DFT results

compound & symmetry & case & method & nearest-neighbour distance d$_{NN}$ of Ni (neighbour: Se), charge +1 [Å] & off-center displacement of Ni (charge state +1) [Å] & nearest-neighbour distance d$_{NN}$ of Ni (neighbour: Se), charge 0 [Å] & off-center displacement of Ni (charge state 0) [Å] & nearest-neighbour distance d$_{NN}$ of Ni (neighbour: Se), charge -1 [Å] & off-center displacement of Ni (charge state -1) [Å] \\
\hline
monoclinic As$_2$Se$_3$ & #14 & nickel incorporated on the arsenic sublattice, site 4e (3 × Se, mean bond length 2.42 Å) & HSE06 & 2.34 & 0.38 & 2.38 & 0.44 & 2.40 & 0.36 \\